Formula; Theory; Remark; Thermochemical threshold at 0 K [eV]
the gas-phase dissociative electron attachment e⁻ + MgCpH → MgH + Cp⁻; ωB97M-V//ωB97X-D3(BJ); not checked against measurements; 1.93